Simulation summary

Within LAK with a full core hole on r2SCAN geometries, an O atom (neighbours Zn at 2.02 Å (which has 4 O), In at 2.06 Å (5 O), In at 2.16 Å (4 O), In at 2.24 Å (6 O)) in amorphous In-Zn mixed oxide with a molar In-to-Zn ratio of 2:1 (defect-free, quenched sample 1, 1 eV broadening, energy scale calibrated to ZnO's measured peak) (remark: such values missed their lab check; a learned potential made the glass) is found to have an onset of the O K-edge absorption (where the cross-section reaches 0.25 Mb) of 531.61 eV, a centroid of the O K-edge absorption (over 528 to 548 eV) of 538.32 eV, a peak energy of the O K-edge absorption (1st of 3 peaks) of 534.1 eV, a peak energy of the O K-edge absorption (2nd of 3 peaks) of 537.2 eV and a peak energy of the O K-edge absorption (3rd of 3 peaks) of 539.4 eV.

An O atom (neighbours Ga at 1.81 Å (which has 4 O), Zn at 1.97 Å (4 O), Zn at 2.04 Å (5 O)) in melt-quenched amorphous InGaZnO₄ (quench rate 3 K/ps) (defect-free, quenched sample 6, 1 eV broadening, energy scale calibrated to ZnO's measured peak) was studied in r2SCAN with half a core hole (remark: such values missed their lab check; a learned potential made the glass), where its onset of the O K-edge absorption (where the cross-section reaches 0.25 Mb) equals 531.84 eV, its centroid of the O K-edge absorption (over 528 to 548 eV) equals 538.75 eV, its peak energy of the O K-edge absorption (1st of 3 peaks) equals 534.3 eV, its peak energy of the O K-edge absorption (2nd of 3 peaks) equals 537.7 eV and its peak energy of the O K-edge absorption (3rd of 3 peaks) equals 541.8 eV.

An O atom (neighbours In at 2.10 Å (which has 6 O), In at 2.15 Å (5 O), In at 2.29 Å (5 O), In at 2.42 Å (6 O)) in amorphous In-Zn mixed oxide with a molar In-to-Zn ratio of 5:1 (defect-free, quenched sample 5, 1 eV broadening, energy scale calibrated to ZnO's measured peak) was studied in r2SCAN with a full core hole (remark: such values missed their lab check; a learned potential made the glass), where its onset of the O K-edge absorption (where the cross-section reaches 0.25 Mb) equals 531.36 eV, its centroid of the O K-edge absorption (over 528 to 548 eV) equals 538.10 eV, its peak energy of the O K-edge absorption (1st of 3 peaks) equals 533.2 eV, its peak energy of the O K-edge absorption (2nd of 3 peaks) equals 539.6 eV and its peak energy of the O K-edge absorption (3rd of 3 peaks) equals 546.5 eV.

An O atom (of a hydroxyl; neighbours Zn at 1.93 Å (which has 4 O), Zn at 1.97 Å (4 O); H at 0.982 Å; 0.98 Å from the defect) at interstitial H (charge +1; as a hydroxyl; nearest metals Zn at 2.4 Å, Zn at 2.6 Å, Zn at 2.6 Å, Zn at 2.8 Å and Zn at 2.9 Å) in amorphous In-Zn mixed oxide with a molar In-to-Zn ratio of 1:5 (1 eV broadening, energy scale calibrated to ZnO's measured peak) was studied in r2SCAN with a full core hole (remark: such values missed their lab check; a learned potential made the glass; includes a lasting rearrangement of the glass), where its onset of the O K-edge absorption (where the cross-section reaches 0.25 Mb) equals 533.56 eV, its centroid of the O K-edge absorption (over 528 to 548 eV) equals 539.38 eV and its peak energy of the O K-edge absorption (the only peak) equals 537.5 eV.

An O atom (of a hydroxyl; neighbours Ga at 1.87 Å (which has 4 O), Zn at 2.02 Å (4 O); H at 0.970 Å; 0.97 Å from the defect) at interstitial H (charge +1; as a hydroxyl; nearest metals Ga at 2.5 Å, Zn at 2.5 Å, Zn at 2.6 Å, In at 2.8 Å and Ga at 3.0 Å) in amorphous In-Ga-Zn oxide (In:Ga:Zn = 1:2:1) (1 eV broadening, energy scale calibrated to ZnO's measured peak) was studied in LAK with a full core hole on r2SCAN geometries (remark: such values missed their lab check; a learned potential made the glass), where its onset of the O K-edge absorption (where the cross-section reaches 0.25 Mb) equals 533.73 eV, its centroid of the O K-edge absorption (over 528 to 548 eV) equals 539.50 eV, its peak energy of the O K-edge absorption (1st of 2 peaks) equals 536.2 eV and its peak energy of the O K-edge absorption (2nd of 2 peaks) equals 539.1 eV.

An O atom (neighbours Ga at 1.81 Å (which has 4 O), Ga at 1.81 Å (4 O), Zn at 2.07 Å (4 O); 3.29 Å from the defect) at an O vacancy (charge +2; the missing O was bonded to 2 Ga and 1 Zn; nearest metals Ga at 1.6 Å, Ga at 2.0 Å, Zn at 2.0 Å, Zn at 3.0 Å and Zn at 3.4 Å) in amorphous Ga-Zn oxide (Ga:Zn = 1:1) (1 eV broadening, energy scale calibrated to ZnO's measured peak) was studied in LAK with a full core hole on r2SCAN geometries (remark: such values missed their lab check; a learned potential made the glass; includes a lasting rearrangement of the glass), where its onset of the O K-edge absorption (where the cross-section reaches 0.25 Mb) equals 532.52 eV, its centroid of the O K-edge absorption (over 528 to 548 eV) equals 538.98 eV, its peak energy of the O K-edge absorption (1st of 2 peaks) equals 536.7 eV and its peak energy of the O K-edge absorption (2nd of 2 peaks) equals 546.2 eV.

Within r2SCAN with a full core hole, an O atom (neighbours Ga at 1.82 Å (which has 4 O), Zn at 1.95 Å (4 O), In at 2.11 Å (5 O)) in amorphous In-Ga-Zn-O (In:Ga:Zn = 1:1:2) (defect-free, quenched sample 5, 1 eV broadening, energy scale calibrated to ZnO's measured peak) (remark: such values missed their lab check; a learned potential made the glass) is found to have an onset of the O K-edge absorption (where the cross-section reaches 0.25 Mb) of 531.93 eV, a centroid of the O K-edge absorption (over 528 to 548 eV) of 538.63 eV, a peak energy of the O K-edge absorption (1st of 3 peaks) of 535.0 eV, a peak energy of the O K-edge absorption (2nd of 3 peaks) of 536.9 eV and a peak energy of the O K-edge absorption (3rd of 3 peaks) of 545.4 eV.

An O atom (neighbours Ga at 1.79 Å (which has 4 O), Ga at 1.96 Å (5 O), Zn at 1.97 Å (4 O)) in amorphous Ga-Zn mixed oxide with a molar Ga-to-Zn ratio of 5:1 (defect-free, quenched sample 8, 1 eV broadening, energy scale calibrated to ZnO's measured peak) was studied in LAK with a full core hole on r2SCAN geometries (remark: such values missed their lab check; a learned potential made the glass), where its onset of the O K-edge absorption (where the cross-section reaches 0.25 Mb) equals 532.44 eV, its centroid of the O K-edge absorption (over 528 to 548 eV) equals 538.49 eV, its peak energy of the O K-edge absorption (1st of 2 peaks) equals 534.1 eV and its peak energy of the O K-edge absorption (2nd of 2 peaks) equals 538.7 eV.

An O atom (neighbours Zn at 1.89 Å (which has 4 O), Ga at 2.06 Å (5 O), In at 2.12 Å (6 O), In at 2.14 Å (6 O)) in amorphous In-Ga-Zn oxide (In:Ga:Zn = 2:3:1) (defect-free, quenched sample 1, rearranged to a lower form, 1 eV broadening, energy scale calibrated to ZnO's measured peak) was studied in LAK with a full core hole on r2SCAN geometries (remark: such values missed their lab check; a learned potential made the glass), where its onset of the O K-edge absorption (where the cross-section reaches 0.25 Mb) equals 532.26 eV, its centroid of the O K-edge absorption (over 528 to 548 eV) equals 538.94 eV, its peak energy of the O K-edge absorption (1st of 4 peaks) equals 534.5 eV, its peak energy of the O K-edge absorption (2nd of 4 peaks) equals 536.3 eV, its peak energy of the O K-edge absorption (3rd of 4 peaks) equals 539.5 eV and its peak energy of the O K-edge absorption (4th of 4 peaks) equals 542.3 eV.

An O atom (neighbours Zn at 1.85 Å (which has 3 O), Zn at 1.94 Å (4 O), Zn at 1.99 Å (5 O), Zn at 2.48 Å (5 O)) in amorphous Ga-Zn mixed oxide with a molar Ga-to-Zn ratio of 1:2 (defect-free, quenched sample 4, 1 eV broadening, energy scale calibrated to ZnO's measured peak) was studied in LAK with a full core hole on r2SCAN geometries (remark: such values missed their lab check; a learned potential made the glass), where its onset of the O K-edge absorption (where the cross-section reaches 0.25 Mb) equals 531.37 eV, its centroid of the O K-edge absorption (over 528 to 548 eV) equals 538.54 eV, its peak energy of the O K-edge absorption (1st of 4 peaks) equals 533.3 eV, its peak energy of the O K-edge absorption (2nd of 4 peaks) equals 534.8 eV, its peak energy of the O K-edge absorption (3rd of 4 peaks) equals 539.5 eV and its peak energy of the O K-edge absorption (4th of 4 peaks) equals 542.1 eV.

Within r2SCAN with half a core hole, an O atom (neighbours Ga at 1.90 Å (which has 4 O), Ga at 1.91 Å (4 O), Ga at 1.92 Å (4 O)) in amorphous Ga-Zn mixed oxide with a molar Ga-to-Zn ratio of 2:1 (defect-free, quenched sample 7, 1 eV broadening, energy scale calibrated to ZnO's measured peak) (remark: such values missed their lab check; a learned potential made the glass) is found to have an onset of the O K-edge absorption (where the cross-section reaches 0.25 Mb) of 533.33 eV, a centroid of the O K-edge absorption (over 528 to 548 eV) of 538.90 eV, a peak energy of the O K-edge absorption (1st of 2 peaks) of 535.3 eV and a peak energy of the O K-edge absorption (2nd of 2 peaks) of 536.8 eV.

An O atom (neighbours Ga at 1.80 Å (which has 4 O), Zn at 1.89 Å (4 O), Zn at 1.98 Å (4 O)) in amorphous Ga-Zn mixed oxide with a molar Ga-to-Zn ratio of 1:5 (defect-free, quenched sample 3, 1 eV broadening, energy scale calibrated to ZnO's measured peak) was studied in LAK with a full core hole on r2SCAN geometries (remark: such values missed their lab check; a learned potential made the glass), where its onset of the O K-edge absorption (where the cross-section reaches 0.25 Mb) equals 531.95 eV, its centroid of the O K-edge absorption (over 528 to 548 eV) equals 538.50 eV, its peak energy of the O K-edge absorption (1st of 2 peaks) equals 536.3 eV and its peak energy of the O K-edge absorption (2nd of 2 peaks) equals 544.9 eV.

Within r2SCAN with a full core hole, an O atom (of a hydroxyl; neighbours Ga at 1.91 Å (which has 4 O), Ga at 1.93 Å (5 O); H at 0.983 Å; 0.98 Å from the defect) at interstitial H (charge +1; as a hydroxyl; nearest metals Ga at 2.4 Å, Ga at 2.4 Å, Ga at 2.8 Å, Zn at 2.9 Å and Ga at 3.0 Å) in amorphous In-Ga-Zn-O (In:Ga:Zn = 1:4:1) (1 eV broadening, energy scale calibrated to ZnO's measured peak) (remark: such values missed their lab check; a learned potential made the glass) is found to have an onset of the O K-edge absorption (where the cross-section reaches 0.25 Mb) of 534.38 eV, a centroid of the O K-edge absorption (over 528 to 548 eV) of 539.63 eV and a peak energy of the O K-edge absorption (the only peak) of 537.8 eV.

An O atom (neighbours In at 2.09 Å (which has 5 O), In at 2.13 Å (5 O), In at 2.22 Å (6 O), In at 2.60 Å (6 O)) in amorphous In-Ga-Zn-O (In:Ga:Zn = 10:1:1) (defect-free, quenched sample 6, 1 eV broadening, energy scale calibrated to ZnO's measured peak) was studied in r2SCAN with a full core hole (remark: such values missed their lab check; a learned potential made the glass), where its onset of the O K-edge absorption (where the cross-section reaches 0.25 Mb) equals 531.15 eV, its centroid of the O K-edge absorption (over 528 to 548 eV) equals 537.98 eV, its peak energy of the O K-edge absorption (1st of 3 peaks) equals 532.3 eV, its peak energy of the O K-edge absorption (2nd of 3 peaks) equals 535.0 eV and its peak energy of the O K-edge absorption (3rd of 3 peaks) equals 538.3 eV.

An O atom (neighbours Ga at 1.94 Å (which has 5 O), Ga at 2.09 Å (5 O), In at 2.17 Å (6 O), In at 2.22 Å (5 O)) in amorphous In-Ga oxide (In:Ga = 2:1) (defect-free, quenched sample 1, 1 eV broadening, energy scale calibrated to ZnO's measured peak) was studied in r2SCAN with a full core hole (remark: such values missed their lab check; a learned potential made the glass), where its onset of the O K-edge absorption (where the cross-section reaches 0.25 Mb) equals 532.46 eV, its centroid of the O K-edge absorption (over 528 to 548 eV) equals 538.70 eV, its peak energy of the O K-edge absorption (1st of 3 peaks) equals 534.4 eV, its peak energy of the O K-edge absorption (2nd of 3 peaks) equals 538.4 eV and its peak energy of the O K-edge absorption (3rd of 3 peaks) equals 541.1 eV.

An O atom (neighbours Ga at 1.86 Å (which has 4 O), Ga at 1.88 Å (5 O), Ga at 2.10 Å (5 O)) in amorphous In-Ga mixed oxide with a molar In-to-Ga ratio of 1:5 (defect-free, quenched sample 2, 1 eV broadening, energy scale calibrated to ZnO's measured peak) was studied in r2SCAN with half a core hole (remark: such values missed their lab check; a learned potential made the glass), where its onset of the O K-edge absorption (where the cross-section reaches 0.25 Mb) equals 532.58 eV, its centroid of the O K-edge absorption (over 528 to 548 eV) equals 539.30 eV, its peak energy of the O K-edge absorption (1st of 3 peaks) equals 534.7 eV, its peak energy of the O K-edge absorption (2nd of 3 peaks) equals 538.7 eV and its peak energy of the O K-edge absorption (3rd of 3 peaks) equals 546.0 eV.